compound & case & method & remark & shortest interfacial Cl-O bond, adsorbate Cl to substrate O [Å] & shortest H···Cl hydrogen-bond distance (surface O-H donor) [Å] & largest change in chlorine-chlorine bond length on adsorption [Å] \\
\hline
Cl2 adsorbed on GaN(0001), with OH on three in four of the top Ga atoms and H2O on the rest & coverage 0.95 per nm², intact & r2SCAN+rVV10 & the slab has an unscreened polarization field; the surface is metastable, as it has a lower form & 2.31 & 2.29 & 0.083 \\